DFT results

hexagonal close-packed Tm, [11-20] axis strained uniaxially by -3%; PBE; mean Fermi speed 0.343 10⁵ m/s; near-EF spin polarization -91.55 %; largest on-site spin moment 1.212 Bohr magnetons [experiment: unstrained Tm (hexagonal, P63/mmc): ordered moment = 7 μB (for Tm, neutron diffraction)]